{"compound": "As4 B2 Ga1 In1", "space_group": "P1, No. 1", "method": "HSE06", "formation enthalpy [eV per atom]": -0.05}
{"compound": "ZnPb3Se4", "space_group": "Pm-3m", "method": "LDA", "formation enthalpy [eV per atom]": -0.39}
{"compound": "Mg1 Sb1 Zr1", "space_group": "P4/nmm, No. 129", "method": "SOGGA", "formation enthalpy [eV per atom]": -0.58}
{"compound": "ZnPbAsSb", "space_group": "I212121", "method": "r2SCAN", "formation enthalpy [eV per atom]": -0.06}
{"compound": "Cd1 Hg1 S2", "space_group": "I4̄2d, No. 122", "method": "PBEsol", "formation enthalpy [eV per atom]": -0.42}
{"compound": "As1 La1 Ru2 Si1", "space_group": "I4mm, No. 107", "method": "HSE06", "remark": "doubtful: it includes the strain energy of another functional's geometry", "formation enthalpy [eV per atom]": -1.06}
{"compound": "Cu2 S3 Si1", "space_group": "Fdd2, No. 43", "method": "WC", "remark": "doubtful: it includes the strain energy of another functional's geometry", "formation enthalpy [eV per atom]": -0.51}
{"compound": "Se1 Te3 Zr2", "space_group": "Pm, No. 6", "system": "2D sheet, 1-layer-thick film", "method": "LDA", "remark": "doubtful: it includes the strain energy of another functional's geometry", "formation enthalpy [eV per atom]": -0.91}
{"compound": "O2 Rb1 Sb1", "space_group": "C2/c, No. 15", "method": "r2SCAN", "formation enthalpy [eV per atom]": -1.63}
{"compound": "HfTi3Ni4Si4", "space_group": "P-43m", "method": "PBEsol", "formation enthalpy [eV per atom]": -0.82}
{"compound": "Mg1 Se2 Zn1", "space_group": "Cmmm, No. 65", "method": "PBEsol", "formation enthalpy [eV per atom]": -0.89}
{"compound": "C2 In1 Sn1 Ti4", "space_group": "P6̄m2, No. 187", "method": "SG4", "remark": "doubtful: it includes the strain energy of another functional's geometry", "formation enthalpy [eV per atom]": -0.80}
{"compound": "In1 La1 Sc1 Zn1", "space_group": "P4₂/mmc, No. 131", "method": "HSE06", "formation enthalpy [eV per atom]": -0.34}
{"compound": "La1 Pd5 Pt1 Sc1 Si1", "space_group": "Cm, No. 8", "method": "N12", "remark": "doubtful: it includes the strain energy of another functional's geometry", "formation enthalpy [eV per atom]": -0.86}
{"compound": "Ba1 Ge1 Ir1", "space_group": "P2₁3, No. 198", "method": "rev-vdW-DF2", "remark": "doubtful: it includes the strain energy of another functional's geometry", "formation enthalpy [eV per atom]": -0.58}
{"compound": "Li1 Rb1 S1 Te1 Zn1", "space_group": "C222₁, No. 20", "method": "rSCAN", "remark": "doubtful: it includes the strain energy of another functional's geometry", "formation enthalpy [eV per atom]": -1.13}